When Si2WZr2 (No. 127) is calculated with PET-OMat-S (machine-learned potential), the G_Hill is 114.9 GPa, the Hill-averaged Young's modulus is 279.5 GPa, the C11 is 332.4 GPa, the C12 is 105.6 GPa, the C13 is 92.29 GPa and the C33 is 250.4 GPa.
When Mg_Al in CsCl-type AlIr (1 out of 16) is calculated with GGA-PBEsol, the substitution energy E_sub is 0.35 eV.
We ran WC on Bi4La2SbY3 (No. 44) and found that its near-Fermi-level density of states (DOS, window half-width ≈ 0.4 eV) is 0.193 states/eV per atom.
When the (100) surface of Pt4Ni3Sn (I4/mmm) (5.8 Å film) is calculated with HSE (remark: doubtful), the workfunction is 4.67 eV.
When CHfN3Ti3 (No. 38) is calculated with LDA (remark: doubtful: it includes the strain energy of another functional's geometry), the E_form is -1.85 eV per atom.
We ran r²SCAN on the Ga3N2P(110) surface (No. 36) (t_film = 10.2 Å) and found that its surface formation energy is 1.10 J/m².
We ran mBEEF on the (110) surface of V2Mo (I4/mmm) (10.6 Å film) and found that its calculated band gap is 0.00 eV.
We ran r²SCAN on the Al3Zn2(10-10) surface (No. 164) (t_film = 9.7 Å) and found that its workfunction is 4.17 eV.
We ran GGA-PBEsol on the HfSi4Ti3(110) surface (No. 26) (t_film = 8.3 Å) and found that its surface formation energy is 2.46 J/m².
We ran GGA-PBEsol on the Co2Sc(10-10) surface (No. 194) (t_film = 4.1 Å) (remark: doubtful) and found that its near-Fermi-level density of states (DOS, window half-width ≈ 0.2 eV) is 1.447 states/eV per atom.
When Al2Co2Ti (No. 160) is calculated with MS0, the near-Fermi-level density of states (DOS, window half-width ≈ 0.4 eV) is 0.695 states/eV per atom, the degree of spin polarisation around E_F is -21.54 % and the maximum spin magnetic moment on a single atom is 1.472 μB.
We ran GGA-PBEsol on IrRhZnSn (F-43m) and found that its E_form is -0.32 eV per atom.
We ran TASK on AlGaMgS2Se2 (No. 1) (remark: doubtful) and found that its hole eff. mass (directional harmonic avg.) is 1.528 m0.
We ran MACE-MPA-0 (machine-learned potential) on AsIn6Sb5 (No. 38) (remark: doubtful: it relaxed to a cell whose proportions differ from the given one's by over 8%) and found that its atomic volume is 28.9 A^3/atom.
When the (100) surface of Sc2PdCu2 (P4/mbm) (13.7 Å film) is calculated with GGA-PBEsol, the surface formation energy is 1.47 J/m².
When Ga3Ge2PtSr3 (No. 189) is calculated with r²SCAN, the calculated band gap is 0.00 eV.
When Ag2HPS4 (No. 1) is calculated with r2SCAN+D3(BJ) (remark: doubtful: it includes the strain energy of another functional's geometry), the E_form is -0.28 eV per atom.
We ran GGA-PBEsol on Zn_Au in AuCuGa2La (No. 67) (1 out of 6) and found that its near-Fermi-level density of states (DOS, window half-width ≈ 0.4 eV) is 0.533 states/eV per atom.
When Au_Rh (site 1 of 3) in B4Ir3Rh3Sc2 (No. 10) (1 out of 6) is calculated with r²SCAN (remark: doubtful: it includes the strain energy of another functional's geometry), the substitution energy E_sub is 1.85 eV.
When a sheet of Mo2NbSe6 is calculated with HISS, the electron affinity is 5.27 eV.
We ran MVS on the TiW2(001) surface (No. 139) (t_film = 19.0 Å) and found that its workfunction is 3.99 eV.
When neutral Ge_Mn in Ge7Mn2Y3 (No. 10) (24-atom supercell) is calculated with HSE12, the near-Fermi-level density of states (DOS, window half-width ≈ 0.4 eV) is 0.332 states/eV per atom.
We ran TM on Au_Cu in cupric oxide (No. 131) (1 out of 16) and found that its near-Fermi-level density of states (DOS, window half-width ≈ 0.4 eV) is 0.556 states/eV per atom.
When a sheet of S4SnTe (No. 12) (thickness of 3 layers) is calculated with r2SCAN+D3(BJ)-ATM+SOC, the hole eff. mass (directional harmonic avg.) is 0.504 m0.
When Sc_Ca in AlCa2Zn7 (No. 115) (1 out of 8) is calculated with rev-vdW-DF2, the near-Fermi-level density of states (DOS, window half-width ≈ 0.4 eV) is 0.440 states/eV per atom.
We ran r²SCAN on the (110) surface of Cr3Si4 (I4/mmm) (10.7 Å film) and found that its mean nearest-neighbour distance is 2.406 Å, its extent of the slab's atomic coordinates along the surface normal is 8.798 Å and its shortest nearest-neighbor distance is 2.355 Å.
When Se_Sn in ilmenite-type zinc metastannate (1 out of 8) is calculated with PET-OMat-S (machine-learned potential) (remark: doubtful: this method may have relaxed the cell to another structure than the given one), the substitution energy E_sub is 3.81 eV.
We ran HSE on the (100) surface of Cu5Ge (Cmmm) (7.3 Å film) and found that its near-Fermi-level density of states (DOS, window half-width ≈ 0.2 eV) is 0.251 states/eV per atom.
When the Au5Cs4K(110) surface (No. 123) (t_film = 5.9 Å) is calculated with HSE, the calculated band gap is 1.41 eV.
We ran r²SCAN on neutral V_O (next to 3 Co and 1 Ti) in cobalt orthotitanate (No. 74) (28-atom supercell) (remark: not the ground state) and found that its total spin moment per cell is 22 μB and its maximum spin magnetic moment on a single atom is 2.622 μB.
When a sheet of GeS5Se5Sn4 (No. 8) (1 layer thick) is calculated with r2SCAN+D3(BJ) (remark: doubtful), the ionisation energy is 6.58 eV.
We ran LDA on neutral V_Sc (next to 3 S and 3 Se) in S3Sc4Se (No. 194) (48-atom supercell, referenced to the pure elements) (remark: doubtful: it includes the strain energy of another functional's geometry) and found that its formation energy E_f is 2.07 eV.